formula; system; functional; remark; result
conversion of adsorbed TiCl4 and adsorbed SiH3 into adsorbed TiCl3 and adsorbed SiH3Cl on Si-terminated C54-TiSi2(111); -; harmonic transition-state theory on optB88-vdW//rev-vdW-DF2; "the same calculation in rev-vdW-DF2 missed its lab check on barriers; a pose with a barely broken bond is lower; further bonds break past the saddle"; log10 of the backward rate constant in s⁻¹ (300 °C, per site at unit coverages) 7.9
conversion of surface-bound Zn(C2H5)2F and MoO2F into surface-bound MoO2(C2H5)F and Zn(C2H5)F on Mo(110); -; harmonic transition-state theory on RPBE//rev-vdW-DF2; "the barrier may be far too high, as the path may not begin at the reactant's lowest pose; only an estimate, as no saddle converged"; log10 of the backward rate constant in s⁻¹ (300 °C, per site at unit coverages) 7.1
the reaction SiCl3OC(CH3)(CHC(CH3)(O))* → acac* + SiCl3* on Ru/Si-terminated CsCl-type RuSi(110); acac: acetylacetonate; harmonic transition-state theory on optB88-vdW//rev-vdW-DF2; "the same calculation in rev-vdW-DF2 missed its lab check on barriers; DFT didn't follow the whole path"; "log10 of the backward rate constant in s⁻¹ (300 °C, per site at unit coverages) -0.2; log10 of the reaction probability per collision from the gas (300 °C) -2.5"
the reaction NH3* + O* → NH2* + OH* on N/Ti-terminated TiN(100); -; harmonic transition-state theory on r²SCAN+rVV10//rev-vdW-DF2; "the same calculation in rev-vdW-DF2 missed its lab check on barriers; no saddle was found on the path"; log10 of the backward rate constant in s⁻¹ (300 °C, per site at unit coverages) 13.1
acac* + H2O2* → Hacac* + OOH* on Ir(111); Hacac: acetylacetone (enol), acac: acetylacetonate; harmonic transition-state theory on RPBE//rev-vdW-DF2; a lower minimum than the products' lies just after the saddle; log10 of the backward rate constant in s⁻¹ (300 °C, per site at unit coverages) 12.9
Al(CH3)Cl2* → Al(CH3)Cl* + Cl* on Al/Rh-terminated RhAl(110); -; harmonic transition-state theory on optB88-vdW//rev-vdW-DF2; "the same calculation in rev-vdW-DF2 missed its lab check on barriers; no saddle was found on the path"; "log10 of the backward rate constant in s⁻¹ (300 °C, per site at unit coverages) 12.6; log10 of the reaction probability per collision from the gas (300 °C) 0.0"
loss of one O atom from adsorbed HCO to the surface, forming CH* and O*, on Si-terminated NbSi2(10-12); -; harmonic transition-state theory on rev-vdW-DF2; "this method missed its lab check on barriers; the surface itself rearranges"; log10 of the backward rate constant in s⁻¹ (300 °C, per site at unit coverages) -6.0
reaction BC* → B* + C* on Al/Sc-terminated Al3Sc(111); -; harmonic transition-state theory on r²SCAN+rVV10//rev-vdW-DF2; "the same calculation in rev-vdW-DF2 missed its lab check on barriers; the surface itself rearranges; an adsorbed atom has sunk below the surface"; log10 of the backward rate constant in s⁻¹ (300 °C, per site at unit coverages) 6.6
decomposition of surface-bound SiH2I2 to surface-bound SiH2I and iodine adatom on Cu(111); -; harmonic transition-state theory on r²SCAN+rVV10//rev-vdW-DF2; "the same calculation in rev-vdW-DF2 missed its lab check on barriers; it probably has a faster way to split"; "log10 of the backward rate constant in s⁻¹ (300 °C, per site at unit coverages) 10.3; log10 of the reaction probability per collision from the gas (300 °C) 0.0"
Al(CH3CH(CH2)CH3)3* + IrCl(CO)3* → Al(CH3CH(CH2)CH3)3Cl* + Ir(CO)3* on the Al/Ir-terminated IrAl(110) surface; -; harmonic transition-state theory on rev-vdW-DF2; "this method missed its lab check on barriers; a bond is so stretched that an adsorbate may be little more than its pieces; only an estimate, as no saddle converged"; log10 of the backward rate constant in s⁻¹ (300 °C, per site at unit coverages) 6.8
SiH2CH2CHCH2* → SiHCH2CHCH2* + H* on Ni/Si-terminated NiSi(111); -; harmonic transition-state theory on RPBE//rev-vdW-DF2; "the surface itself rearranges; the barrier may be too low, as DFT didn't follow the whole path"; log10 of the backward rate constant in s⁻¹ (300 °C, per site at unit coverages) 3.7
reaction Ni(acac)* → Ni* + acac* on Al/Ni-terminated NiAl(110) precovered with 6.4 O per nm²; 0.94 nm² cell, acac: acetylacetonate; harmonic transition-state theory on rev-vdW-DF2; "this method missed its lab check on clean surfaces' barriers; the saddle has no imaginary mode on a rigid slab; the search may have missed a lower arrangement of the layer"; log10 of the backward rate constant in s⁻¹ (300 °C, per site at unit coverages) 9.4
reaction of Ru(acac)2* with H* to form Ru(acac)* and Hacac* on the Ru(10-11) surface; Hacac: acetylacetone (enol), acac: acetylacetonate; harmonic transition-state theory on rev-vdW-DF2; "this method missed its lab check on barriers; close to its periodic image, so may depend on the cell's size; only an estimate, as no saddle converged"; log10 of the backward rate constant in s⁻¹ (300 °C, per site at unit coverages) 0.5
CH3CH2OH* + F* → CH3CH2O* + HF* on W(110); -; harmonic transition-state theory on optB88-vdW//rev-vdW-DF2; the same calculation in rev-vdW-DF2 missed its lab check on barriers; log10 of the backward rate constant in s⁻¹ (300 °C, per site at unit coverages) 10.4
surface reaction SiO(ads) → O(ads) + Si(ads) on Al-terminated Al3Ti(110); -; harmonic transition-state theory on r²SCAN+rVV10//rev-vdW-DF2; "the same calculation in rev-vdW-DF2 missed its lab check on barriers; no saddle, as the path falls straight to the products"; "log10 of the backward rate constant in s⁻¹ (300 °C, per site at unit coverages) 4.2; log10 of the reaction probability per collision from the gas (300 °C) 0.0"
the reaction SiIOH* → SiOH* + I* on Si-terminated tetragonal WSi2(112); -; harmonic transition-state theory on optB88-vdW//rev-vdW-DF2; "the same calculation in rev-vdW-DF2 missed its lab check on barriers; a lower minimum than the products' lies just after the saddle"; log10 of the backward rate constant in s⁻¹ (300 °C, per site at unit coverages) 10.1
Ta(CH3)2(NH)Cl2* dissociation to Ta(CH3)2NCl2* + H* over ε-TaN(10-11) with N termination; -; harmonic transition-state theory on optB88-vdW//rev-vdW-DF2; "the same calculation in rev-vdW-DF2 missed its lab check on barriers; a reactant or product has no intact minimum"; log10 of the backward rate constant in s⁻¹ (300 °C, per site at unit coverages) -2.2
bond cleavage in Mo(NH3)F* yielding Mo(NH3)* and F* on the Mo/N-terminated (001) facet of β-phase Mo2N; -; harmonic transition-state theory on rev-vdW-DF2; "this method missed its lab check on barriers; a lower minimum than the products' lies just after the saddle"; log10 of the backward rate constant in s⁻¹ (300 °C, per site at unit coverages) 8.9
reaction MoCl* + H* → Mo* + HCl* on Mo/Si-terminated tetragonal MoSi2(110); -; harmonic transition-state theory on rev-vdW-DF2; this method missed its lab check on barriers; log10 of the backward rate constant in s⁻¹ (300 °C, per site at unit coverages) 10.6
dissociation of adsorbed OH into H and O adatoms on Si-terminated PtSi(011) (lattice constants b < a < c); -; harmonic transition-state theory on optB88-vdW//rev-vdW-DF2; "the same calculation in rev-vdW-DF2 missed its lab check on barriers; the surface itself rearranges"; log10 of the backward rate constant in s⁻¹ (300 °C, per site at unit coverages) 2.8
surface reaction SiH3CH3_ads → CH3_ads + SiH3_ads on TaSi2(10-12), Si termination; -; harmonic transition-state theory on rev-vdW-DF2; "this method missed its lab check on barriers; only an estimate, as no saddle converged; a reactant or product has no intact minimum; further bonds break past the saddle"; log10 of the backward rate constant in s⁻¹ (300 °C, per site at unit coverages) 0.2
reaction HCl* → Cl* + H* on Co/Si-terminated CoSi(100) precovered with 8.5 Cl per nm²; A = 1.17 nm²; harmonic transition-state theory on optB88-vdW//rev-vdW-DF2; "the same calculation in rev-vdW-DF2 missed its lab check on clean surfaces' barriers; the surface itself rearranges; the layer rearranges into a higher form than its reference, and a lower one may exist"; log10 of the backward rate constant in s⁻¹ (300 °C, per site at unit coverages) 10.4
decomposition of surface-bound SiH2Cl2 to surface-bound SiH2Cl and chlorine adatom on Rh(211); -; harmonic transition-state theory on optB88-vdW//rev-vdW-DF2; "the same calculation in rev-vdW-DF2 missed its lab check on barriers; a bond is so stretched that an adsorbate may be little more than its pieces; it probably has a faster way to split; the saddle is mainly another motion than the bond's breaking; further bonds break past the saddle"; log10 of the backward rate constant in s⁻¹ (300 °C, per site at unit coverages) -6.2
loss of one H atom from adsorbed CH2NH to the surface, forming CHNH* and H*, on Al-terminated Al3Ta(110); -; harmonic transition-state theory on RPBE//rev-vdW-DF2; a lower minimum than the products' lies just after the saddle; log10 of the backward rate constant in s⁻¹ (300 °C, per site at unit coverages) 8.2